First-principles data

[rev-vdW-DF2] InLiO (space group P4/mmm), neutral Li vacancy, 24-atom cell: density of states within about 0.4 eV of the Fermi energy = 0.221 states/eV per atom
[RPBE] PtPd3GeSi3 (space group Pm): density of states within about 0.4 eV of the Fermi energy = 0.264 states/eV per atom